First-principles data

Formula; Symmetry; Case; Method; Result
ordered W0.5Mo0.5N; Pmm2; -1.5% uniaxial strain along [100]; PBE; "density of states within about 0.2 eV of the Fermi energy 0.529 states/eV per atom; mean Fermi speed 5.392 10⁵ m/s; elastic strain energy 4.046 meV atom⁻¹; σ (uniaxial, tension positive) -8.369 GPa"
Ga2NP; P3m1; -3.6% biaxial strain in the (0001) plane; PBEsol; "density of states within about 0.2 eV of the Fermi energy 0.093 states/eV per atom; elastic strain energy 31.55 meV atom⁻¹; avg. in-plane stress (+ = tension) -9.422 GPa"